Computed values

Task: estimate the r²SCAN with semicore states result for an O atom (bonded to 1 In and 2 Ga at 1.80 to 2.05 Å) in amorphous In-Ga-O with In:Ga = 1:1 (defect-free, melt-quenched sample 1) (remark: such values missed their lab check; a learned potential made the glass).
Answer: ¹⁷O C_Q 5.74 MHz